First-principles data

[r²SCAN] c-BAs, W at the B position (W_{B}) (remark: the spin is unsure): unpaired electron count at charge +1 = 0.0, unpaired electron count at charge 0 = 1, unpaired electron count at charge -1 = 0.0, unpaired electron count at charge -2 = 1, local magnetic moment on the W atom in charge state 0, within its PAW sphere = 0.32 μ_B, local magnetic moment on the W atom in charge state -2, within its PAW sphere = 0.29 μ_B
[r²SCAN+rVV10] single Au atom on freestanding monolayer 1H-MoSe₂ with one Mo and three adjacent Se atoms removed from the upper face (remark: this method missed its lab check): depth of the deepest binding site below the free-atom energy (positive if bound) = 3.67 eV, ETS − E_free atom for penetration through the sheet = -3.20 eV, relative energy of the deepest site (zero: Au atom in its bulk) = 0.15 eV, energy at the through-sheet saddle point with respect to bulk gold = 0.62 eV, most favorable site energy, adatom on the perfect sheet as reference = -2.63 eV, ETS for penetration vs. adatom on the pristine sheet = -2.16 eV
[RPBE] PtCu3 (Pm-3m) (remark: not checked against measurements): squared intraband plasma frequency in energy units, ħ²ω_p² = 40.9 eV²
[r²SCAN+rVV10] SiH2Cl2 adsorbed on β-Si3N4(0001) with 6.0 NH2 and 6.0 NH per nm², coverage 0.67 per nm², intact: nearest nonbonded approach of adsorbate Si to surface N = 3.04 Å, largest Δd(Si-Cl) on adsorption = 0.029 Å, largest Δd(Si-H) on adsorption = -0.020 Å
[LAK ΔSCF on r²SCAN geometries] reduced-density amorphous InGaZnO₄ (ρ = 5.53 g cm⁻³), Ga atom (neighbours O at 1.91, 1.92, 1.95, 1.97 and 1.99 Å; nearest metal In at 3.09 Å), defect-free, quenched sample 2 (remark: not checked against measurements; a learned potential made the glass): ΔBE(Ga 2p) relative to the Ga mean in the defect-free film = 0.06 eV
[transition-state theory on rev-vdW-DF2//r²SCAN+rVV10] clean (100)-oriented TiN surface, reaction RuO4 → RuO3* + O* at a full inhibitor layer of butanal (bound by butanal → C4H7O* + ½ H2; 5.6 per nm²), 1.78 nm² cell, gas at 10 Pa (remark: not checked against measurements; a higher saddle may lie on the way; each molecule is taken to wait as the bound ion; from a constrained structure, not a true saddle; its electronic state is in doubt; other bonds change too; the adsorbed precursor is ionized, so this holds only at about one per cell; the inhibitors move aside, over an unknown barrier; the top may be a constrained point on the way into the layer; with estimated vibrations): log10 of the net rate per site in s⁻¹ at 150 °C, ignoring competing reactions = -1.2, log10 of the net rate per site in s⁻¹ at 250 °C, ignoring competing reactions = -0.8, log10 of the net rate per site in s⁻¹ at 350 °C, ignoring competing reactions = -0.6
[rev-vdW-DF2] NH₃(ads) on TiSi₂(021) (C49 structure, Si termination, a < c < b) (remark: this method missed its lab check): adsorbate binding energy (negative = attractive) = -0.76 eV
[r²SCAN] vacant O site in amorphous In₂O₃, 180-atom sample no. 3, Fermi level at the conduction band minimum, against ½O2 (remark: a learned potential made the glass; not checked against measurements): sum of the lowest formation energy and the long-range migration barrier, charge +2 = 2.27 eV
[HSE06 on r²SCAN geometries] cubic Ge (Fd3̄m), Ga on Ge's site at the Lomer edge dislocation, Burgers vector 1/2⟨110⟩, line along ⟨110⟩, glide plane (001), core structure: 5/7 ring, one defect per 16.1 Å of line (remark: the same calculation in r2SCAN missed its lab check in Si; an electronic state is unsure; the crystal between the cell's cores is strongly sheared): binding energy to the dislocation (positive = attractive) at a Fermi level 0.05 eV above the VBM = 0.53 eV, binding energy to the dislocation (positive = attractive) at a Fermi level 0.14 eV above the VBM = 0.53 eV
[HSE06 ΔSCF on r²SCAN+rVV10 geometries] amorphous SiO₂ surface at a coverage of 4.1 OH per nm², N atom (in C4H13N2Si; bonded to 2 C and Si) of the adsorbed product of the step O-H* + SiH(NMe2)3 → O-SiH(NMe2)2* + HNMe2, coverage 0.69 per nm² (remark: not checked against measurements; one small patch, and a learned potential made the glass; the surface is metastable, as it has a lower form; the product may have lower forms): N 1s core-level shift relative to N bonded to 2 C and Si in gas-phase SiH(NMe2)3 = 0.36 eV
[r²SCAN + Boltzmann transport with a constant mean free path] Sr2Pd (Pnma), r2SCAN structure, axes b < a < c (remark: not checked against measurements): transverse Lorentz-force magnetoresistance Δρ/ρ (mean over three axes, B × MFP = 100 T nm) = 2.8 %, transverse Lorentz-force magnetoresistance Δρ/ρ (mean over three axes, B × MFP = 1000 T nm) = 110 %, orbital magnetoresistance with field parallel to current (average of three axes, B times mean free path = 100 T nm) = 0.64 %, orbital magnetoresistance with field parallel to current (average of three axes, B times mean free path = 1000 T nm) = 9.6 %
[LAK ΔSCF on r²SCAN geometries] amorphous In-Ga-Zn oxide (In:Ga:Zn = 2:3:1), O atom (neighbours Ga at 1.81 Å (which has 4 O), Ga at 1.83 Å (4 O), In at 2.41 Å (5 O); 3.91 Å from the defect) at an O vacancy holding two H (charge 0; as two H on metals; the missing O was bonded to 2 In, 1 Ga and 1 Zn; nearest metals In at 1.8 Å, Ga at 2.1 Å, Zn at 2.4 Å, In at 2.4 Å and In at 3.4 Å) (remark: not checked against measurements; a learned potential made the glass): ΔBE(O 1s) relative to the O mean in the defect-free film = 0.07 eV